Simulation summary

Task: estimate the r²SCAN result for a neutral H interstitial in MgFeCr4O8 (Imm2) (28-atom cell).
Answer: mean density of states in a window of roughly ±0.4 eV centred on EF 0.113 states/eV per atom, degree of spin polarisation around EF -89.57 %, net spin magnetisation per cell 7 Bohr magnetons and highest spin magnetic moment among all atomic sites 3.338 Bohr magnetons

Task: estimate the r²SCAN+rVV10 result for a neutral Se monovacancy (site 4 of 4) in TiSnPt₂Se₈ (C2/m) (24-atom supercell).
Answer: mean density of states in a window of roughly ±0.4 eV centred on EF 0.229 states/eV per atom

Task: estimate the r²SCAN+D3(BJ) result for TaPt₂S₂Se₄ (Cm).
Answer: mean density of states in a window of roughly ±0.4 eV centred on EF 0.365 states/eV per atom

Q: What does rMS-RPBEl give for an Ag dopant on an In site (11-fold site) in ZrPtIn₅ (P4/mmm) (1 of 20 replaced)?
A: The mean density of states in a window of roughly ±0.4 eV centred on EF is 0.407 states/eV per atom.

Q: What does WC give for a Zn dopant on a Hg site in RhHg₂ (P4/mmm) (1 of 16 replaced)?
A: The mean density of states in a window of roughly ±0.4 eV centred on EF is 0.399 states/eV per atom.

Task: estimate the GGA-PBEsol result for a Ti dopant on a Sc site in ScMnRh₂ (P4/mmm) (1 of 8 replaced).
Answer: mean density of states in a window of roughly ±0.4 eV centred on EF 0.499 states/eV per atom, degree of spin polarisation around EF 42.94 %, net spin magnetisation per cell 34.76 Bohr magnetons and highest spin magnetic moment among all atomic sites 3.708 Bohr magnetons

Task: estimate the optB88-vdW result for Ru substituting for In in AuIn2 (Fm-3m) (12.5% Ru).
Answer: mean density of states in a window of roughly ±0.4 eV centred on EF 0.593 states/eV per atom, degree of spin polarisation around EF -19.18 % and highest spin magnetic moment among all atomic sites 1.313 Bohr magnetons

Task: estimate the GGA-PBEsol result for a neutral Cr monovacancy in WCrCo₂ (P4/mmm) (32-atom supercell).
Answer: mean density of states in a window of roughly ±0.4 eV centred on EF 1.008 states/eV per atom

Task: estimate the optPBE-vdW result for a W dopant on a Nb site (site 3 of 3) in 4Ha-niobium diselenide (1 of 12 replaced).
Answer: mean density of states in a window of roughly ±0.4 eV centred on EF 0.730 states/eV per atom

Q: What does HSEsol give for ordered CaIrGa₀.₅Al₀.₅ (C2/c)?
A: The mean density of states in a window of roughly ±0.4 eV centred on EF is 0.347 states/eV per atom.

Task: estimate the HISS+SOC result for AgCu₂O₄ (C2/c).
Answer: mean density of states in a window of roughly ±0.4 eV centred on EF 0.247 states/eV per atom

Q: What does rev-vdW-DF2 give for ZrPt₂Se₆ (P3̄m1)?
A: The mean density of states in a window of roughly ±0.4 eV centred on EF is 0.205 states/eV per atom.

Task: estimate the HSE result for Ba2TaRuO6 (P4/mmm).
Answer: mean density of states in a window of roughly ±0.4 eV centred on EF 0.055 states/eV per atom, degree of spin polarisation around EF -99.94 % and highest spin magnetic moment among all atomic sites 0.663 Bohr magnetons

Q: What does r²SCAN give for CaMg₆In₄ (P6̄m2)?
A: The mean density of states in a window of roughly ±0.4 eV centred on EF is 0.343 states/eV per atom.

Q: What does HSE give for P substituting for Te in Pd6SnTe2 (P-62m) (1 in 6)?
A: The mean density of states in a window of roughly ±0.4 eV centred on EF is 0.348 states/eV per atom.

Q: What does HSE give for neutral interstitial Ti in LaTi₂Ir₂ (I4/mmm) (25-atom supercell)?
A: The mean density of states in a window of roughly ±0.4 eV centred on EF is 0.614 states/eV per atom.